Simulation summary

- Sn3Pb3C4Ge2 (Pmm2): optPBE-vdW density of states N(E) averaged over approximately EF ± 0.4 eV 0.173 states/eV per atom